First-principles data

When triclinic C15H15N5O2 (P-1) is calculated with r²SCAN+rVV10 shifted to the HSE06 gap, the refractive index at long wavelengths is 2.09, the electronic permittivity is 4.38, the refractive index at 589 nm is 3.29, the birefringence at long wavelengths is 0.910, the birefringence at 589 nm is 2.953 and the onset of direct absorption at 1 per μm is 2.07 eV. We ran r²SCAN shifted to the HSE06 gap on orthorhombic sodium oxide (NaO2) (Pnnm) and found that its refractive index at long wavelengths is 1.50, its electronic permittivity is 2.24, its refractive index at 589 nm is 1.55, its birefringence at long wavelengths is 0.112, its birefringence at 589 nm is 0.123 and its onset of direct absorption at 1 per μm is 2.71 eV. We ran r²SCAN shifted to the HSE06 gap on orthorhombic scandium indium oxide (ScInO3) (Pnma) and found that its refractive index at long wavelengths is 2.04, its electronic permittivity is 4.16, its refractive index at 589 nm is 2.08, its birefringence at long wavelengths is 0.049, its birefringence at 589 nm is 0.051 and its Abbe number is 33. We ran r²SCAN+rVV10 shifted to the HSE06 gap on monoclinic TaOBr2Cl (C2/m) and found that its refractive index at long wavelengths is 2.16, its electronic permittivity is 4.64, its refractive index at 589 nm is 2.27, its birefringence at long wavelengths is 0.158, its birefringence at 589 nm is 0.197 and its Abbe number is 13. When monoclinic GeNb2Te4 (P2_1/c) is calculated with r²SCAN+rVV10 shifted to the HSE06 gap, the refractive index at long wavelengths is 4.32, the electronic permittivity is 18.7, the refractive index at 589 nm is 4.40, the birefringence at long wavelengths is 1.178, the birefringence at 589 nm is 1.070 and the onset of direct absorption at 1 per μm is 0.50 eV. When Tl3ThF7 (Cmcm) is calculated with r²SCAN shifted to the HSE06 gap, the refractive index at long wavelengths is 1.88, the electronic permittivity is 3.53, the refractive index at 589 nm is 1.93, the birefringence at long wavelengths is 0.037, the birefringence at 589 nm is 0.050 and the Abbe number is 24. We ran r²SCAN+rVV10 shifted to the HSE06 gap on orthorhombic Sr3NbAs3O (Pnma) and found that its refractive index at long wavelengths is 2.78, its electronic permittivity is 7.70, its refractive index at 589 nm is 3.81, its birefringence at long wavelengths is 0.463, its birefringence at 589 nm is 1.363 and its onset of direct absorption at 1 per μm is 1.92 eV. When trigonal CsFe3(SeO3)2F6 (P-3m1) is calculated with r²SCAN+U shifted to the HSE06 gap, the refractive index at long wavelengths is 1.74, the electronic permittivity is 3.04, the refractive index at 589 nm is 1.79, the birefringence at long wavelengths is 0.140, the birefringence at 589 nm is 0.162 and the Abbe number is 22.